{"formula": "Fr2MoOCl5", "sg": "I4mm, #107", "case": "neutral molybdenum self-interstitial, supercell size: 36 atoms, reference: pure elements", "xc": "r2SCAN", "energy of formation [eV]": 3.0}
{"formula": "ScCu4P2", "sg": "P42/mnm, #136", "case": "neutral scandium vacancy, supercell size: 28 atoms, reference: pure elements", "xc": "PBEsol", "energy of formation [eV]": 3.4}
{"formula": "hcp Mg", "sg": "P63/mmc, #194", "case": "neutral vacancy, supercell size: 36 atoms, reference: pure elements", "xc": "PET-OMat-S (machine-learned potential)", "energy of formation [eV]": 0.8, "experiment": "Mg (P63/mmc): vacancy formation energy 0.9 eV"}
{"formula": "Ba2Pt3", "sg": "C2/c, #15", "case": "neutral platinum self-interstitial, 30-atom supercell, Ba-rich conditions", "xc": "r2SCAN+SOC", "remark": "doubtful: it includes the strain energy of another functional's geometry", "energy of formation [eV]": 2.8}
{"formula": "La3Si2N3O4", "sg": "I-4m2, #119", "case": "neutral hydrogen interstitial, supercell size: 48 atoms, reference: pure elements", "xc": "r2SCAN", "energy of formation [eV]": 1.6}
{"formula": "Ba3LaO4", "sg": "C2/m, #12", "case": "neutral oxygen vacancy (next to 5 Ba and 1 La), supercell size: 32 atoms, reference: pure elements", "xc": "HSE06", "remark": "doubtful: it includes the strain energy of another functional's geometry", "energy of formation [eV]": 6.3}
{"formula": "filled skutterudite Co4SnSb12", "case": "neutral antimony-on-cobalt antisite, supercell size: 34 atoms, reference: pure elements", "xc": "optB86b-vdW", "remark": "doubtful: it includes the strain energy of another functional's geometry", "energy of formation [eV]": 3.2}
{"formula": "Ca2La4As3N2", "sg": "I4/mmm, #139", "case": "neutral lanthanum-on-calcium antisite, supercell size: 33 atoms, reference: pure elements", "xc": "HSE06", "remark": "doubtful: it includes the strain energy of another functional's geometry", "energy of formation [eV]": -0.5}
{"formula": "TaMo2SnS8", "sg": "P-6m2, #187", "case": "neutral sulfur vacancy (site 4 of 4), supercell size: 36 atoms, reference: pure elements", "xc": "LDA", "remark": "doubtful: it includes the strain energy of another functional's geometry", "energy of formation [eV]": 3.4}
{"formula": "MnFe2Al", "sg": "F-43m, #216", "case": "neutral iron vacancy (next to 4 Fe and 4 Mn), supercell size: 32 atoms, reference: pure elements", "xc": "PET-OMat-S (machine-learned potential)", "energy of formation [eV]": 1.7}
{"formula": "Cs2SeS2", "sg": "Cmc21, #36", "case": "neutral selenium vacancy, supercell size: 40 atoms, reference: pure elements", "xc": "PBEsol", "energy of formation [eV]": 0.8}
{"formula": "PtCu6", "sg": "I4/mmm, #139", "case": "neutral platinum vacancy, 35-atom supercell, Pt-rich conditions", "xc": "PET-OMat-S (machine-learned potential)", "energy of formation [eV]": 1.3}
{"formula": "Bi2Sb2Te3", "sg": "R-3m, #166", "case": "neutral tellurium-on-antimony antisite, supercell size: 28 atoms, reference: pure elements", "xc": "SevenNet-0 (machine-learned potential)", "energy of formation [eV]": 0.3}
{"formula": "Ta2NbMo3", "sg": "P4/mmm, #123", "case": "neutral molybdenum-on-tantalum antisite, supercell size: 24 atoms, reference: pure elements", "xc": "r2SCAN", "energy of formation [eV]": 0.2}
{"formula": "HfSnO4", "sg": "Cmmm", "case": "neutral O interstitial, 48-atom cell, from the pure elements", "xc": "HSE06", "remark": "doubtful: it includes the strain energy of another functional's geometry", "energy of formation [eV]": 2.0}
{"formula": "BeV2O6", "sg": "C2", "case": "neutral Be interstitial, 36-atom cell, from the pure elements", "xc": "PBEsol", "energy of formation [eV]": -2.7}